{"compound": "Sc₂Ru₃Co", "space_group": "R-3m", "method": "BEEF-vdW", "DOS near E_F (about ±0.4 eV) [states/eV per atom]": 1.054, "degree of spin polarisation around E_F [%]": -19.03, "largest single-site spin moment (m_max) [μB]": 0.859}
{"compound": "BaSrZn₂Si₂", "space_group": "P4mm", "method": "DFT (r2SCAN)", "reflectance R at λ = 589 nm [%]": 51.18, "optical constant n at 589 nm": 4.934, "extinction coefficient at 589 nm": 2.284, "optical constant n at 193 nm": 0.843, "extinction coefficient at 193 nm": 1.853}
{"compound": "Ni3GaTe2", "system": "sheet, two layers, parallel, Te over Te", "method": "HISS", "calculated energy gap [eV]": 0.00}
{"compound": "cubic perovskite strontium metasilicate", "method": "DFT (r2SCAN)", "onset of the high-absorption region (α ≥ 10/μm) [eV]": 7.508, "reflectance R at λ = 589 nm [%]": 9.999, "optical constant n at 589 nm": 1.925, "extinction coefficient at 589 nm": 0.000, "optical constant n at 193 nm": 2.151, "extinction coefficient at 193 nm": 0.102, "expt.": "SrSiO3 (monoclinic): refractive index 1.637 (at 589 nm, larger of two listed indices)"}
{"compound": "ZrTiSiGe", "space_group": "Pmm2", "system": "superlattice with a 2 + 2 repeat", "method": "DFT (LDA)", "DOS near E_F (about ±0.4 eV) [states/eV per atom]": 0.562}
{"compound": "potassium metaaluminate", "space_group": "P6₃/mmc", "method": "DFT (LDA)", "hole eff. mass (directional harmonic avg.) [m0]": 1.964}
{"compound": "In4SbAs2P", "space_group": "Pm", "system": "2 + 2 superlattice", "method": "PET-OMat-S (machine-learned potential)", "Hill shear modulus [GPa]": 23.52, "E_VRH [GPa]": 60.19, "Voigt-Reuss-Hill Poisson ratio ν_VRH": 0.280, "empirical-model Hv [GPa]": 3.551, "longitudinal sound velocity v_l (polycrystalline) [km/s]": 3.851, "polycrystalline transverse sound velocity [km/s]": 2.129}
{"compound": "ZrNbC", "space_group": "P3m1", "system": "superlattice with a 3 + 3 repeat", "method": "SCAN+rVV10", "DOS near E_F (about ±0.4 eV) [states/eV per atom]": 0.697}
{"compound": "BaSrMg₂P₂H₂", "space_group": "P3m1", "system": "superlattice with a 2 + 2 repeat", "method": "DFT (PBEsol)", "hole eff. mass (directional harmonic avg.) [m0]": 0.511}
{"compound": "SrMgPd2Si2", "space_group": "P-3m1", "method": "DFT (r2SCAN)", "density [g/cc]": 5.435, "⟨d_NN⟩ [Å]": 2.665, "cell parameter a [Å]": 4.275, "c-axis length [Å]": 7.354, "mean interatomic distance between palladium and its 7 nearest neighbouring atoms [Å]": 2.615}
{"compound": "BaSb2", "space_group": "P21/m", "method": "DFT (r2SCAN)", "atomic volume [Å³ per atom]": 36.2}
{"compound": "TaNbGaC", "space_group": "Pc", "system": "superlattice with a 2 + 2 repeat", "method": "DFT (PBEsol)", "formation energy per atom [eV atom⁻¹]": -0.60}
{"compound": "Sc₃TiNiPt", "space_group": "P4/mmm", "system": "superlattice with a 1 + 1 repeat", "method": "TM", "remark": "doubtful", "net magnetic moment μ [μB/atom]": 0.00}
{"compound": "RbTlF₂", "space_group": "Amm2", "system": "superlattice with a 1 + 1 repeat", "method": "DFT (LDA)", "electron effective mass [m0]": 0.42}
{"compound": "Cr₄Fe₂AlGa", "space_group": "Pmmm", "system": "superlattice with a 1 + 1 repeat", "method": "DFT (r2SCAN)", "density [g/cc]": 7.608, "⟨d_NN⟩ [Å]": 2.416, "cell parameter a [Å]": 2.861, "lattice parameter b [Å]": 3.888, "c-axis length [Å]": 8.170, "mean interatomic distance between aluminum and its 14 nearest neighbouring atoms [Å]": 2.619}
{"compound": "Co₂Ni₃Pt₃Al₄", "space_group": "Pm", "system": "superlattice with a 1 + 1 repeat", "method": "PET-OMat-S (machine-learned potential)", "formation energy per atom [eV atom⁻¹]": -0.47}